First-principles data

Zr-Cu-Ga compound ZrCu<sub>2</sub>Ga in Fm-3m, cubic, (110)-oriented surface, 4.3-Å-thick slab by LDA (remark: doubtful: it includes the strain energy of another functional's geometry) => surface energy 1.85 J/m²
indium telluride (In<sub>3</sub>Te) in R-3m, rhombohedral, (11-20)-oriented surface, 6.2-Å-thick slab by TM (remark: doubtful: it includes the strain energy of another functional's geometry) => surface energy 0.41 J/m²
lanthanum iron silicide (LaFeSi<sub>2</sub>) in Cmcm, orthorhombic, (001)-oriented surface, 6.0-Å-thick slab by PBEsol => surface energy 1.65 J/m²
Nb-Mo compound NbMo<sub>2</sub> in I4/mmm, tetragonal, (110)-oriented surface, 9.0-Å-thick slab by r²SCAN => surface energy 2.85 J/m²
RuPtP in F-43m, (110) surface, 15.7 Å film by LDA (remark: doubtful: it includes the strain energy of another functional's geometry) => surface energy 2.17 J/m²
BiAlPt2Zr2(110) surface in I-42d, thickness t = 6.7 Å by HISS+SOC (remark: doubtful: it includes the strain energy of another functional's geometry) => surface energy 1.83 J/m²
Mg-Ga compound Mg<sub>2</sub>Ga in P-62m, hexagonal, (10-10)-oriented surface, 20.1-Å-thick slab by HSE06 (remark: doubtful: it includes the strain energy of another functional's geometry) => surface energy 0.78 J/m²
cesium beryllium phosphide (Cs<sub>4</sub>BeP<sub>2</sub>) in R-3m, rhombohedral, (11-20)-oriented surface, 14.9-Å-thick slab by PBEsol => surface energy 0.26 J/m²
inverse Heusler Fe<sub>2</sub>CoSi (110) surface, 3.9-Å-thick slab by HSE06 (remark: doubtful: it includes the strain energy of another functional's geometry) => surface energy 1.64 J/m²
Sr<sub>6</sub>GeN<sub>2</sub> (010) surface in C2/m, monoclinic, 10.5-Å-thick slab by optB88-vdW (remark: doubtful: it includes the strain energy of another functional's geometry) => surface energy 0.51 J/m²
Pt-Ag-Cu compound Pt<sub>4</sub>AgCu<sub>5</sub> in P4/mmm, tetragonal, (101)-oriented surface, 5.4-Å-thick slab by PBEsol => surface energy 2.02 J/m²
Ag-In compound AgIn<sub>3</sub> in P-6m2, hexagonal, (11-20)-oriented surface, 4.8-Å-thick slab by PBEsol => surface energy 0.57 J/m²
strontium palladium silicide (SrPd<sub>4</sub>Si<sub>2</sub>) in P4<sub>2</sub>/mnm, tetragonal, (001)-oriented surface, 7.5-Å-thick slab by HSE06 (remark: doubtful: it includes the strain energy of another functional's geometry) => surface energy 1.30 J/m²
La<sub>2</sub>Fe<sub>2</sub>O<sub>3</sub>S<sub>2</sub> (100) surface in I4/mmm, tetragonal, 3.9-Å-thick slab by SevenNet-0 (machine-learned potential) => surface energy 0.65 J/m²
Pt-Ag compound Pt<sub>3</sub>Ag<sub>2</sub> in P-3m1, trigonal, (10-11)-oriented surface, 9.4-Å-thick slab by SOGGA (remark: doubtful: it includes the strain energy of another functional's geometry) => surface energy 1.88 J/m²
HfZr2SiC4 in P3m1, (11-20) surface, 8.6 Å film by LAK (remark: doubtful: it includes the strain energy of another functional's geometry) => surface energy 1.41 J/m²